First-principles data

amorphous InGaZnO<sub>4</sub> with a low mass density of 5.53 g cm⁻³, O atom (bonded to 1 In, 1 Ga and 2 Zn; 3.24 Å from the defect) at interstitial H (charge -1; as H on metal; nearest metals Ga at 1.6 Å, Zn at 2.0 Å, Ga at 2.6 Å, Zn at 3.1 Å and In at 3.2 Å) by r2SCAN (remark: such values missed their lab check; a learned potential made the glass; usually not the lowest form at this charge) -> nuclear quadrupole coupling constant C_Q of ¹⁷O 1.84 MHz, η (EFG) 0.66